Simulation summary

Formula; Symmetry; System; Functional; Remark; Result
VMo2TaSe8; P3m1; on the lattice of VMo2TaS8; rev-vdW-DF2; -; net moment 0.06 μB per atom
Fe₂CoPt₂Ni₃; Pmmm, No. 47; -; DFT (r2SCAN); -; "density of states within about 0.2 eV of the Fermi level 0.421 states/eV per atom; spin polarisation near the Fermi level -28.36 %; largest spin moment on one atom 3.224 μB"
TaPt₂S₃Se₃; Cm, No. 8; -; r²SCAN+D3(BJ); -; "lattice constant a 12.94 Å; lattice constant b 3.552 Å; lattice constant c 8.377 Å; density 8.095 g/cm³; mean distance to the nearest neighbour 2.426 Å; β of the conventional cell 105.5 °"
LuScCu₂O₂Se₂; P4mm, No. 99; at 10 GPa; hybrid DFT (HSE06); -; volume 14.2 Å³ per atom
HgMg₂S₃; P3m1, No. 156; -; PET-OMat-S (machine-learned potential); without LO-TO splitting; top optical phonon 357 cm⁻¹
Cr3Si-type triniobium aluminide; -; at 4.5 GPa; AM05; -; volume 16.5 Å³ per atom
NbV₄Co₅; P4/mmm, No. 123; on the lattice of NbV4Rh5; DFT (r2SCAN); -; calculated band gap 0.00 eV
WSb₂; Pa3̄, No. 205; -; DFT (r2SCAN); -; volume 24.9 Å³ per atom
V₂OH₂F₂; C2/c, No. 15; -; MACE-MPA-0 (machine-learned potential); -; volume 12.3 Å³ per atom
Y₃IrCuNiAl₃; P6̄, No. 174; -; DFT (r2SCAN); -; density of states within about 0.4 eV of the Fermi level 0.742 states/eV per atom
coesite (silicon(IV) oxide); C2/c, No. 15; -1.6% biaxial strain in the (010) plane; DFT-PBEsol; doubtful; hole mass (harmonic mean over directions) 3.516 m_e
C₁₈H₄F₄N₄S₄; P1̄, No. 2; at 1.5 GPa; r²SCAN+D3(BJ); -; hole mass (harmonic mean over directions) 1.445 m_e